Computed values

Task: estimate the HSE result for Sr2BiRuO6 (P21/c).
Answer: computed energy gap 1.34 eV

Task: estimate the r2SCAN+U result for CsFeF4 (Pmma, no. 51).
Answer: computed energy gap 3.57 eV

Task: estimate the HSE result for RaSc2F8 (C2, no. 5).
Answer: computed energy gap 8.90 eV

Task: estimate the HSE result for LiMnNpS4 (C2/c, no. 15).
Answer: computed energy gap 0.87 eV

Q: What does HSE give for AgAlP2S6 (Fdd2, no. 43)?
A: The computed energy gap is 3.16 eV.

Task: estimate the HSE result for LaMgSiH (P4/nmm, no. 129).
Answer: computed energy gap 0.00 eV

Task: estimate the r2SCAN+rVV10 result for BaCaAu4Bi2 (R-3m, no. 166).
Answer: computed energy gap 0.00 eV

Q: What does HSE give for gallium(I) chloride (C2/m, no. 12)?
A: The computed energy gap is 1.26 eV.

Task: estimate the HSE result for Dy2O2S (P-3m1) (remark: 4f levels left out).
Answer: computed energy gap 4.09 eV

Task: estimate the HSE result for TlTa(AsO4)2 (P-3m1).
Answer: computed energy gap 4.58 eV

Q: What does HSE give for C7H9N (Fdd2, no. 43)?
A: The computed energy gap is 5.24 eV.

Task: estimate the HSE result for C8H20Br4N2Pb (P21/c, no. 14).
Answer: computed energy gap 3.30 eV

Task: estimate the GW (G0W0@r2SCAN) result for ordered CdSe0.5S0.5 (P-4m2, no. 115).
Answer: computed energy gap 2.02 eV

Q: What does HSE give for Ni2FeV3(PO4)6 (P1, no. 1)?
A: The computed energy gap is 1.73 eV.

Q: What does HSE give for IrAsBr2 (P3m1, no. 156)?
A: The computed energy gap is 2.26 eV.

Task: estimate the HSE result for C18H10Cl2N2O2 (P-1).
Answer: computed energy gap 1.77 eV